Compound & Space group & Method & E$_f$ [eV/atom] \\
\hline
NaLiSO4 & I-4 & hybrid DFT (HSE06) & -1.92 \\